Calculated properties

the aqueous cleavage of the Si-Si bond of Si(OH)3-Si(SiH3)2GeH3 (a cluster model of SiGe) by F⁻ (3 further explicit waters, etchant at 1 mol/L, associative path) was studied in ωB97M-V/SMD//B3LYP-D4 (remark: this method missed its lab check), where its Gibbs energy of the product complex relative to the separated reactants (25 °C) equals -71.4 kJ/mol.
Within DLPNO-CCSD(T)/CBS//B3LYP-D4 plus ωB97M-V/SMD solvation, the aqueous cleavage of the Al-N bond of Al(OH)2(H2O)-NHAl(OH)2(H2O) (a cluster model of AlN) by water (3 further explicit waters, in pure water, hydrolysis) (remark: this method missed its lab check; includes the metal's uptake of water; the metal may hold too few waters; forms with a further bridge, which can be much lower, were left out) is found to have a Gibbs energy of the product complex relative to the separated reactants (25 °C) of -50.3 kJ/mol.
Within ωB97M-V/SMD//B3LYP-D4, the breaking of the silicon-silicon bond in SiH(SiH3)(OH)-SiH3 (a molecular model of silicon) by the NH2O⁻ ion in water (3 further explicit waters, etchant at 1 mol/L, associative path) (remark: this method missed its lab check) is found to have a Gibbs energy of the product complex relative to the separated reactants (25 °C) of -111.0 kJ/mol.
Within LC-ωPBE-D3(BJ)/SMD//B3LYP-D4, HF-mediated Ga–Sb bond scission in the GaSb model cluster Ga(OH)2(H2O)-SbH2 in water (3 further explicit waters, etchant at 1 mol/L, a path on which the metal first binds the new group) (remark: this method missed its lab check; includes the metal's uptake of water; the metal may hold too few waters) is found to have a Gibbs energy of the product complex relative to the separated reactants (25 °C) of -12.9 kJ/mol.
Within PBE0-D3(BJ)/SMD//B3LYP-D4, Si–Si bond cleavage in the silicon cluster model SiH2F-SiH3 by HF2⁻ in the presence of NH4⁺ in aqueous solution (3 further explicit waters, etchant at 1 mol/L, its parts already together, associative path) (remark: this method missed its lab check) is found to have a Gibbs energy of the product complex relative to the separated reactants (25 °C) of -97.5 kJ/mol.
Si–N bond cleavage in Si(OH)2F-NHSiH3 (a silicon nitride cluster model) by HF2⁻ with NH4⁺ in aqueous solution (3 further explicit waters, etchant at 1 mol/L, its parts already together, associative path) was studied in ωB97M-V/SMD//B3LYP-D4 (remark: this method missed its lab check), where its Gibbs energy of the product complex relative to the separated reactants (25 °C) equals -37.1 kJ/mol.
F⁻ attack with NH4⁺ on the Ge-Ge bond of Ge(OH)3-GeH3 in aqueous solution (germanium cluster model) (3 further explicit waters, etchant at 1 mol/L, its parts already together, associative path) was studied in ωB97M-V/C-PCM//B3LYP-D4 (remark: this method missed its lab check), where its Gibbs energy of the product complex relative to the separated reactants (25 °C) equals 38.1 kJ/mol.
Within r²SCAN-D4/SMD//B3LYP-D4, aqueous-phase scission of the germanium–silicon bond in Ge(SiH3)(OH)2-SiH3 (a molecular model for SiGe) by the OH⁻ ion (no further explicit waters, etchant at 1 mol/L, associative path) (remark: this method missed its lab check; with so few waters the separated reactants lie too high, so the etchant seems too reactive) is found to have a Gibbs energy of the product complex relative to the separated reactants (25 °C) of -54.2 kJ/mol.
Si–Si backbond rupture by NH2O⁻ in an aqueous medium at a Si(100) site modeled as Si(OH)F-Si on an edge of a Si10 cage with H termination (3 further explicit waters, etchant at 1 mol/L, associative path) was studied in ωB97M-V/SMD//B3LYP-D4 (remark: this method missed its lab check), where its Gibbs energy of the product complex relative to the separated reactants (25 °C) equals -113.4 kJ/mol.
aqueous-phase scission of the silicon–germanium bond in Si(GeH3)(OH)2-GeH3 (a molecular model for SiGe) by the OH⁻ ion (6 further explicit waters, etchant at 1 mol/L, associative path) was studied in ωB97M-V/C-PCM//B3LYP-D4 (remark: this method missed its lab check), where its Gibbs energy of the product complex relative to the separated reactants (25 °C) equals -108.4 kJ/mol.
Within LC-ωPBE-D3(BJ)/SMD//B3LYP-D4, Si–N bond cleavage in Si(NH2)(OH)2-NHSiH3 (a silicon nitride cluster model) by OH⁻ with N(CH3)4⁺ in aqueous solution (3 further explicit waters, etchant at 1 mol/L, its parts already together, associative path) (remark: this method missed its lab check) is found to have a Gibbs energy of the product complex relative to the separated reactants (25 °C) of -32.0 kJ/mol.
Within PBE0-D3(BJ)/SMD//B3LYP-D4, the breaking of the silicon-silicon bond in SiF3-SiH2SiH3 (a molecular model of silicon) by the OH⁻ ion in water (3 further explicit waters, etchant at 1 mol/L, associative path) (remark: this method missed its lab check) is found to have a Gibbs energy of the product complex relative to the separated reactants (25 °C) of -150.3 kJ/mol.
H3PO4-mediated Mo–O bond scission in the MoO3 model cluster MoO2(OH)-OMoO2OH in water (no further explicit waters, etchant at 1 mol/L, a path on which the metal first binds the new group) was studied in PBE0-D3(BJ)/SMD//B3LYP-D4 (remark: this method missed its lab check; includes the metal's uptake of water; the metal may hold too few waters; forms with a further bridge, which can be much lower, were left out), where its Gibbs energy of the product complex relative to the separated reactants (25 °C) equals 2.8 kJ/mol.
the breaking of the Sc-O bond by aqueous F⁻ in scandium silicate modeled as the cluster Sc(OH)2(H2O)-OSi(OH)3 (3 further explicit waters, etchant at 1 mol/L, a path on which the metal first binds the new group) was studied in LC-ωPBE-D3(BJ)/SMD//B3LYP-D4 (remark: this method missed its lab check; includes the metal's uptake of water; the metal may hold too few waters; forms with a further bridge, which can be much lower, were left out), where its Gibbs energy of the product complex relative to the separated reactants (25 °C) equals -35.8 kJ/mol.
Within ωB97M-V/C-PCM//B3LYP-D4, the aqueous cleavage of the Si-O bond of Si-OH at a corner of the cage Si4O6, whose other corners bear H (a cluster model of SiO2) by HF (3 further explicit waters, etchant at 1 mol/L, associative path) (remark: this method missed its lab check) is found to have a Gibbs energy of the product complex relative to the separated reactants (25 °C) of 24.6 kJ/mol.
Within PBE0-D3(BJ)/SMD//B3LYP-D4, wet-chemical scission of the tin silicate model compound SnF3–OSi(OH)3 at its Sn–O bond by aqueous H2O2 along a pathway that conserves the O–O bond (3 further explicit waters, etchant at 1 mol/L, a path on which the metal first binds the new group) (remark: this method missed its lab check; includes the metal's uptake of water; the metal may hold too few waters; forms with a further bridge, which can be much lower, were left out) is found to have a Gibbs energy of the product complex relative to the separated reactants (25 °C) of -89.0 kJ/mol.
the breaking of the Ga–O bond in the [Ga(OH)3-OSi(OH)3]⁻ cluster model of gallium silicate by aqueous HF2⁻ (3 further explicit waters, etchant at 1 mol/L, a path on which the metal first binds the new group) was studied in r²SCAN-D4/SMD//B3LYP-D4 (remark: this method missed its lab check; continuum solvation is poor at so high a charge; includes the metal's uptake of water; the metal may hold too few waters; forms with a further bridge, which can be much lower, were left out), where its Gibbs energy of the product complex relative to the separated reactants (25 °C) equals -14.8 kJ/mol.
the aqueous cleavage of the Si-Ge bond of Si(OH)2-Ge on an edge of a ten-atom cage cut from silicon and capped with H, as on a (100) face, with Si elsewhere (a cluster model of SiGe) by HF2⁻ (3 further explicit waters, etchant at 1 mol/L, associative path) was studied in r²SCAN-D4/SMD//B3LYP-D4 (remark: this method missed its lab check), where its Gibbs energy of the product complex relative to the separated reactants (25 °C) equals -73.7 kJ/mol.
Within ωB97M-V/SMD//B3LYP-D4, aqueous-phase scission of the tin–oxygen bond in Sn(OH)2F-OSn(OH)3 (a molecular model for SnO2) by the HF2⁻ ion (3 further explicit waters, etchant at 1 mol/L, a path on which the metal first binds the new group) (remark: this method missed its lab check; includes the metal's uptake of water; the metal may hold too few waters; forms with a further bridge, which can be much lower, were left out) is found to have a Gibbs energy of the product complex relative to the separated reactants (25 °C) of -153.6 kJ/mol.
H3PO4-mediated Si–N bond cleavage in the SiF3-N(SiH3)2 cluster model of SiN_x in water (no further explicit waters, etchant at 1 mol/L, associative path) was studied in r²SCAN-D4/SMD//B3LYP-D4 (remark: this method missed its lab check), where its Gibbs energy of the product complex relative to the separated reactants (25 °C) equals -2.9 kJ/mol.
Within ωB97M-V/SMD//B3LYP-D4, HF-mediated Si–Ge bond scission in the SiGe model cluster SiH2(GeH3)-GeH3 in water (1 further explicit water, etchant at 1 mol/L, associative path) (remark: this method missed its lab check; a structure keeps a stray imaginary mode) is found to have a Gibbs energy of the product complex relative to the separated reactants (25 °C) of -49.2 kJ/mol.
Within r²SCAN-D4/SMD//B3LYP-D4, water-induced Ge–Ge bond scission in the GeF3-GeH3 cluster model of germanium in aqueous solution (3 further explicit waters, in pure water, associative path) (remark: this method missed its lab check) is found to have a Gibbs energy of the product complex relative to the separated reactants (25 °C) of 11.3 kJ/mol.
the Si(NHSiH3)(NH2)2-NH2 + 2 HF reaction in water (Si–N cleavage, silicon nitride cluster model) (3 further explicit waters, etchant at 1 mol/L, its parts already together, associative path) was studied in PBE0-D3(BJ)/SMD//B3LYP-D4 (remark: this method missed its lab check), where its Gibbs energy of the product complex relative to the separated reactants (25 °C) equals -123.0 kJ/mol.
the breaking of the silicon-silicon bond in Si(SiH3)(OH)2-SiH3 (a molecular model of silicon) by the OH⁻ ion in water (2 further explicit waters, etchant at 1 mol/L, associative path) was studied in LC-ωPBE-D3(BJ)/SMD//B3LYP-D4 (remark: this method missed its lab check), where its Gibbs energy of the product complex relative to the separated reactants (25 °C) equals -121.7 kJ/mol.
Within PBE0-D3(BJ)/SMD//B3LYP-D4, the cleavage by HF2⁻ with NH4⁺ of the Si–O bond of Si(NH2)(OH)2–OSiH3, a silicon oxynitride cluster, in aqueous medium (3 further explicit waters, etchant at 1 mol/L, its parts already together, associative path) (remark: this method missed its lab check) is found to have a Gibbs energy of the product complex relative to the separated reactants (25 °C) of -20.8 kJ/mol.
the aqueous cleavage of the Zn-O bond of Zn(OH)(H2O)2-OGa(OH)2(H2O) (a cluster model of an oxide of In, Ga, Zn or Sn, such as IGZO or ITO) by water (3 further explicit waters, in pure water, hydrolysis) was studied in ωB97M-V/SMD//B3LYP-D4 (remark: this method missed its lab check; includes the metal's uptake of water; the metal may hold too few waters; forms with a further bridge, which can be much lower, were left out), where its Gibbs energy of the product complex relative to the separated reactants (25 °C) equals 4.5 kJ/mol.
the breaking of the silicon-silicon bond in Si(OH)3-SiH2SiH3 (a molecular model of silicon) by the OH⁻ ion in water (3 further explicit waters, etchant at 1 mol/L, associative path) was studied in PBE0-D3(BJ)/SMD//B3LYP-D4 (remark: this method missed its lab check), where its Gibbs energy of the product complex relative to the separated reactants (25 °C) equals -96.6 kJ/mol.
Within r²SCAN-D4/SMD//B3LYP-D4, the aqueous cleavage of the Si-Ge bond of Si(OH)2F-GeH3 (a cluster model of SiGe) by F⁻ (3 further explicit waters, etchant at 1 mol/L, associative path) (remark: this method missed its lab check) is found to have a Gibbs energy of the product complex relative to the separated reactants (25 °C) of -93.4 kJ/mol.
Within r²SCAN-D4/SMD//B3LYP-D4, borosilicate glass B-O scission by H3PO4 (aqueous, cluster model B(OH)2-OSi(OH)3) (4 further explicit waters, etchant at 1 mol/L, associative path) (remark: this method missed its lab check) is found to have a Gibbs energy of the product complex relative to the separated reactants (25 °C) of 26.9 kJ/mol.
Within ωB97M-V/C-PCM//B3LYP-D4, the aqueous cleavage of the Si-Sb bond of SiF3-SbH2 (a cluster model of antimony-doped silicon) by water (3 further explicit waters, in pure water, associative path) (remark: this method missed its lab check) is found to have a Gibbs energy of the product complex relative to the separated reactants (25 °C) of -56.9 kJ/mol.
Within ωB97M-V/SMD//B3LYP-D4, the aqueous cleavage of the Ge-O bond of Ge(OH)3-OSiH3 (a cluster model of SiGe's oxide) by water (6 further explicit waters, in pure water, associative path) (remark: this method missed its lab check) is found to have a Gibbs energy of the product complex relative to the separated reactants (25 °C) of 20.5 kJ/mol.
the splitting of the Si–N linkage of Si(OSiH3)(NH2)2-NHSiH3 (a molecular model of silicon oxynitride) by the H2PO4⁻ anion in aqueous media (3 further explicit waters, etchant at 1 mol/L, associative path) was studied in ωB97M-V/SMD//B3LYP-D4 (remark: this method missed its lab check), where its Gibbs energy of the product complex relative to the separated reactants (25 °C) equals -24.9 kJ/mol.